[PBE] CaPbSnHfO6 (space group Pmm2): E_form = -2.37 eV/atom
[MACE-MPA-0 (machine-learned potential)] ilmenite magnesium metastannate: E_form = -2.24 eV/atom
[r2SCAN] B4ScY (space group Immm) (remark: doubtful: it includes the strain energy of another functional's geometry): E_form = -0.73 eV/atom
[PBEsol] Ge2Si2TiV (space group C2): E_form = -0.47 eV/atom
[PBEsol] Sn3Ge3P5N3 (space group P-6): E_form = 0.36 eV/atom
[PBE] cubic cesium lead chloride (space group Pm-3m) (remark: doubtful: it includes the strain energy of another functional's geometry): E_form = -1.57 eV/atom
[r2SCAN] beta-tin nitride: E_form = 0.21 eV/atom
[SevenNet-l3i5 (machine-learned potential)] Ge3O8Sn (space group Immm): E_form = -1.58 eV/atom
[MACE-MPA-0+D3(BJ) (machine-learned potential)] PtSSe3Sn (space group Pm): E_form = -0.41 eV/atom
[PBE] AsIn3PSb (space group Cmc21): E_form = 0.01 eV/atom
[SevenNet-l3i5 (machine-learned potential)] hexagonal tantalum disilicide: E_form = -0.47 eV/atom [experiment: formation enthalpy = -28 kcal/mol, or -0.405 eV/atom (approximate value)]
[PBEsol] sodium trisulfide (space group Cmc21): E_form = -0.70 eV/atom [experiment: Na2S3 (phase not stated): formation enthalpy = -103.4 kcal/mol (298 K)]